Computed values

Task: estimate the HSE result for the Ti_Hf defect in an MIM stack of orthorhombic Hf0.5Zr0.5O2 between TiN(111) electrodes with an excess of 5.6 O/nm² (depth 3.0 Å in the orthorhombic Hf0.5Zr0.5O2 film, measured from the electrode's outer plane at interface 1, site with 7 O nearest neighbors, 6.3×10¹³ cm⁻²) (remark: one site in one model; includes a false magnetism of the electrode; only its sign was checked against measurements).
Answer: shift of the electron barrier (positive if the effective work function rises) 0.15 eV

Task: estimate the r²SCAN result for substitutional Cl at the O site in an amorphous SiO2 stack between Mo(110) electrodes with 1.8 extra O/nm² (d = 2.0 Å from the electrode's outermost plane, interface 1, 2 Mo + 1 Si coordination, 8.9×10¹³ cm^-2) (remark: one site in one model; the defect moves or rebonds away from this site; includes another atom's leaving its site; includes a wider rearrangement of the stack; only its sign was checked against measurements).
Answer: shift of the electron barrier (positive if the effective work function rises) 0.12 eV

Q: What does HSE give for Mg on Hf's site in a stack of monoclinic HfO2(010) between TiN(001) electrodes with 3.7 more O per nm² (interface 1, m-HfO2 side, 3.2 Å from the electrode's surface plane, site bonded to 6 O, 9.4×10¹³ /cm²) (remark: one site in one model; only its sign was checked against measurements)?
A: The shift of the electron barrier (positive if the effective work function rises) is 0.27 eV.

Q: What does r²SCAN give for interstitial N in a heterostructure of amorphous HfO2 between Ti3AlC(001) electrodes (electrode outer plane, interface 1, 7.2×10¹³/cm²) (remark: one site in one model; the oxide holds a little charge at the Fermi level; only its sign was checked against measurements)?
A: The shift of the electron barrier (positive if the effective work function rises) is 0.03 eV.

Q: What does HSE give for O on N's site in a stack of amorphous Ta2O5 between TiN(001) electrodes with 5.2 more O per nm² (outermost electrode layer at interface 1, site coordinated by 5 Ti, 8.6×10¹³ cm⁻²) (remark: one site in one model; only its sign was checked against measurements)?
A: The shift of the electron barrier (positive if the effective work function rises) is 0.00 eV.

Task: estimate the HSE result for an nitrogen vacancy in a stack of (010)-oriented monoclinic ZrO2 between two TiN(001) electrodes (outermost electrode layer at interface 1, site coordinated by 5 Ti, 9.2×10¹³ cm⁻²) (remark: one site in one model; only its sign was checked against measurements).
Answer: shift of the electron barrier (positive if the effective work function rises) -0.09 eV

Task: estimate the r²SCAN result for the Si_Al substitution in the TaN(001)/amorphous Al2O3/TaN(001) sandwich containing 4.8 extra O per nm² (2.9 Å from the electrode surface plane at interface 1, coordinated by 4 O, 8.0×10¹³ cm⁻²) (remark: one site in one model; includes a wider rearrangement of the stack; only its sign was checked against measurements).
Answer: shift of the electron barrier (positive if the effective work function rises) -0.33 eV

Q: What does LAK give for the N vacancy in TaN(001)/a-HfO2/TaN(001) (within the electrode, d = 4.5 Å from interface 1, site with 6 Ta bonds, 8.0×10¹³ cm^-2) (remark: one site in one model; only its sign was checked against measurements)?
A: The shift of the electron barrier (positive if the effective work function rises) is -0.01 eV.